Q: What does HSEsol give for NaSrHgBi [F-43m, no. 216]?
A: The calculated band gap is 0.6 eV.

Task: estimate the HSE result for Ba4Sb2Sn2AsP [Pm] (1 + 1 superlattice).
Answer: calculated band gap 0.2 eV